DFT results

Formula, Case, Theory, Remark, Result
2-atom In cluster on the bare NiAl(110) surface, "lowest form found, unreacted with the surface", RPBE, the same calculation in r2SCAN+rVV10 missed its lab check, energy gain per atom on clustering of isolated adatoms (positive if clustering is favorable) 0.01 eV; detachment energy of one atom to an isolated adatom 0.02 eV; cluster binding energy per atom with respect to atoms in vacuum (> 0 if bound) 2.20 eV
Cu_5 cluster on α-cristobalite SiO₂(101) with 4.9 single silanols per nm², "lowest form found, unreacted with the surface", PBEsol, the same calculation in r2SCAN+rVV10 missed its lab check; may include a change of the surface itself; the intact adatom is only metastable; the flat form isn't level, energy gain per atom on clustering of isolated adatoms (positive if clustering is favorable) 1.54 eV; detachment energy of one atom to an isolated adatom 1.83 eV
2-atom Zn cluster on β-Si₃N₄(10-10) with 4.5 NH₂ and 4.5 NH per nm², "lowest form found, unreacted with the surface", rev-vdW-DF2, the same calculation in r2SCAN+rVV10 missed its lab check, energy gain per atom on clustering of isolated adatoms (positive if clustering is favorable) 0.03 eV; detachment energy of one atom to an isolated adatom 0.06 eV; formation energy per atom with respect to bulk metal 0.88 eV; cluster binding energy per atom with respect to atoms in vacuum (> 0 if bound) 0.22 eV
6-atom Ru cluster on the bare GaN(10-10) surface, "lowest form found, unreacted with the surface", rev-vdW-DF2, "the same calculation in r2SCAN+rVV10 missed its lab check; the intact adatom is only metastable; a larger cell may hold a lower, longer shape; the flat form isn't level", energy gain per atom on clustering of isolated adatoms (positive if clustering is favorable) 1.94 eV; detachment energy of one atom to an isolated adatom 2.68 eV
3-atom Mg cluster on the bare TaC(100) surface, "lowest form found, unreacted with the surface", r²SCAN+rVV10, this method missed its lab check, energy gain per atom on clustering of isolated adatoms (positive if clustering is favorable) 0.51 eV; detachment energy of one atom to an isolated adatom 0.80 eV; formation energy per atom with respect to bulk metal 0.03 eV; cluster binding energy per atom with respect to atoms in vacuum (> 0 if bound) 1.79 eV
"a 4-atom Nb cluster on θ-TaN(0001), with a full layer of NH in the places of the next N", "lowest form found, unreacted with the surface", RPBE, "the same calculation in r2SCAN+rVV10 missed its lab check; a larger cell may hold a lower, longer shape; rests on an intact structure that is metastable against reacting with the surface; an idealized termination", "energy gain per atom on clustering of isolated adatoms (positive if clustering is favorable) 0.03 eV; detachment energy of one atom to an isolated adatom 1.09 eV; formation energy per atom with respect to bulk metal 1.95 eV; cluster binding energy per atom with respect to atoms in vacuum (> 0 if bound) 4.44 eV; fragmentation energy, N → 2 + 2 atoms, both fragments adsorbed 1.09 eV"
a 4-atom Sn cluster on monolayer MoTe2, "lowest form found, unreacted with the surface", PBEsol, the same calculation in r2SCAN+rVV10 missed its lab check, "energy gain per atom on clustering of isolated adatoms (positive if clustering is favorable) 1.44 eV; detachment energy of one atom to an isolated adatom 1.97 eV; fragmentation energy, N → 2 + 2 atoms, both fragments adsorbed 2.16 eV"